diffusion of the interstitial C along the coincidence interface of Al3Sc(111) with Ta-terminated WC-type TaN(0001), domain-matched at 1:4 surface unit cells, 0° twist, TaN carrying strains of -1.6% and -1.6% / PBEsol (remark: the same calculation in r2SCAN missed its lab check; an idealized interface) / segregation energy from the same defect in bulk Al3Sc (negative if bound) -0.72 eV